Computed values

## YZn$_{4}$Ag [F-43m]
r²SCAN results
density of states within about 0.2 eV of the Fermi level: 0.495 states/eV per atom
Drude plasma energy (mean over directions): 5.427 eV
resistivity times mean free path, ρλ (mean over directions): 11.29 10⁻¹⁶ Ω m²

## BaSr3ZnAu [Pmm2]
r²SCAN results
density: 4.654 g/cm³
mean distance to the nearest neighbour: 3.335 Å
lattice constant a: 5.477 Å
lattice constant b: 5.569 Å
lattice constant c: 7.750 Å
mean distance from Sr to its 4 nearest neighbours: 3.365 Å

## Mn2Fe2HfZrSi4 [C222]
GGA-PBEsol results
lowest optical phonon at the zone centre (negative if imaginary): 99.96 cm⁻¹

## AuGaSe$_{2}$ [I-42m]
r²SCAN results
lattice constant a: 5.647 Å
lattice constant c: 13.40 Å
density: 6.598 g/cm³
mean distance to the nearest neighbour: 2.428 Å
mean distance from Se to its 3 nearest neighbours: 2.469 Å

## TiMn2Ga [Fm-3m], on the lattice of WMn2Ga
r2SCAN+rVV10 results
remark: doubtful
density of states within about 0.2 eV of the Fermi level: 0.721 states/eV per atom
mean Fermi velocity: 4.092 10⁵ m/s
spin polarisation near the Fermi level: -24.80 %
largest spin moment on one atom: 3.186 μB

## ordered BeHg$_{0.5}$Zn$_{0.5}$Te$_{2}$ [Pmm2]
PBEsol+U+SOC results
computed smallest direct gap: 1.054 eV

## GaSBr [C2/m]
rVV10 results
remark: without LO-TO splitting
top optical phonon: 339 cm-1

## MnCo$_{2}$In [Fm-3m]
PET-OMat-S (machine-learned potential) results
remark: without LO-TO splitting
top optical phonon: 238 cm-1

## BaSrCaFeO$_{5}$ [Imm2]
GGA-PBEsol results
lattice constant a: 3.773 Å
lattice constant b: 5.776 Å
lattice constant c: 11.16 Å
density: 5.472 g/cm³
mean distance to the nearest neighbour: 2.110 Å
shortest distance from Ba to its first shell of neighbours: 2.790 Å

## chalcopyrite copper gallium telluride, +2% uniaxial strain along [100]
r²SCAN results
remark: without LO-TO splitting
top optical phonon: 203 cm-1

## Si (silicon) [Ia-3], +1.5% uniaxial strain along [001]
r²SCAN results
lowest optical phonon at the zone centre (negative if imaginary): 174.8 cm⁻¹

## SrCa2N2 [P-3m1]
GGA-PBEsol results
static permittivity: 28.3